Computed values

Crystal	Symmetry	System	Method	Remark	Result
InCe3	Pm-3m, cubic	rhodium dissolved at low concentration	DFT (r2SCAN)	it replaces Ce; with a chemical potential of -0.15 eV for the replaced atom	solution energy relative to the elemental solute -0.28 eV
triclinic Al11Mn4	-	tantalum dissolved at low concentration	DFT (r2SCAN)	it replaces Mn; with a chemical potential of -0.59 eV for the replaced atom	solution energy relative to the elemental solute 0.06 eV
ScRh3Si7	R-3c	dilute As solute	DFT (r2SCAN)	it replaces Si; with a chemical potential of 0.0 eV for the replaced atom	solution energy relative to the elemental solute 1.11 eV
bismuth-I	-	tin dissolved at low concentration	r²SCAN+rVV10	it replaces Bi	solution energy relative to the elemental solute 0.21 eV; enthalpy of dissolution per solute atom at saturation 0.21 eV; change in volume on solute incorporation -8.1 Å³ per solute atom
IrRu7O16	Immm, orthorhombic	aluminum dissolved at low concentration	DFT (r2SCAN)	it replaces Ru; with a chemical potential of -1.38 eV for the replaced atom	solution energy relative to the elemental solute -6.03 eV
Sc3S4	C2/m, monoclinic	dilute Zr incorporated on the Sc sublattice	DFT (r2SCAN)	with a chemical potential of -2.62 eV for the replaced atom	solution energy relative to the elemental solute -1.63 eV
WGe2 (tungsten digermanide)	I4/mmm, tetragonal	arsenic dissolved at low concentration	DFT (r2SCAN)	it replaces Ge; with a chemical potential of 0.0 eV for the replaced atom	solution energy relative to the elemental solute 0.29 eV
CrGe (chromium monogermanide)	P2_13, cubic	arsenic dissolved at low concentration	DFT (r2SCAN)	it replaces Ge; with a chemical potential of 0.0 eV for the replaced atom	solution energy relative to the elemental solute -0.18 eV
η-carbide-type Cu3Ti3O	-	cobalt dissolved at low concentration	DFT (r2SCAN)	it replaces Cu; with a chemical potential of -0.02 eV for the replaced atom	solution energy relative to the elemental solute -0.02 eV
Sn3Y5	P6_3/mcm, hexagonal	calcium dissolved at low concentration	DFT (r2SCAN)	it replaces Y; with a chemical potential of -0.72 eV for the replaced atom	solution energy relative to the elemental solute -0.50 eV
β1-AlCu3	Fm-3m, cubic	iron dissolved at low concentration	DFT (r2SCAN)	it replaces Cu; with a chemical potential of -0.06 eV for the replaced atom	solution energy relative to the elemental solute 0.51 eV
Pt8Ti	I4/mmm, tetragonal	germanium dissolved at low concentration	DFT (r2SCAN)	it replaces Ti; with a chemical potential of -4.39 eV for the replaced atom	solution energy relative to the elemental solute -0.84 eV
Ti6O	P-31c, trigonal	arsenic dissolved at low concentration	DFT (r2SCAN)	it replaces Ti; with a chemical potential of -0.03 eV for the replaced atom	solution energy relative to the elemental solute -0.55 eV
Er2Ni2Al	Immm	dilute Si solute	DFT (r2SCAN)	it replaces Al; with a chemical potential of -1.07 eV for the replaced atom	solution energy relative to the elemental solute -1.62 eV
Zr3Te	I-4, tetragonal	gallium dissolved at low concentration	DFT (r2SCAN)	it replaces Te; with a chemical potential of -2.31 eV for the replaced atom	solution energy relative to the elemental solute -1.80 eV
ScB9N	R-3m, rhombohedral	silicon dissolved at low concentration	DFT (r2SCAN)	it replaces Sc; with a chemical potential of -3.3 eV for the replaced atom	solution energy relative to the elemental solute 1.76 eV